Calculated properties

With PBEsol, we obtain for Zr₂InN in No. 194 a lattice constant a of 3.263 Å and a lattice constant c of 14.80 Å. In the lab, it shows a = 3.27, c = 14.83 Å (MAX phase). With r²SCAN, we obtain for ordered Zn₀.₅Cd₀.₅CO₃ in No. 148 a lattice constant a of 4.789 Å and a lattice constant c of 15.64 Å. With PBEsol, we obtain for CuPt-ordered GaAlAs2 in R3m a lattice constant a of 4.022 Å and a lattice constant c of 19.70 Å. Calculations on a Fe substitutional on Ga in ordered In₀.₇₅Ga₀.₂₅P in No. 38 (site fraction 1/4) with PBEsol yield a lattice constant a of 4.071 Å, a lattice constant b of 8.115 Å, a lattice constant c of 11.54 Å, a mean distance from the doped site to its 4 nearest neighbours of 2.313 Å and a change in volume per atom of -0.784 %.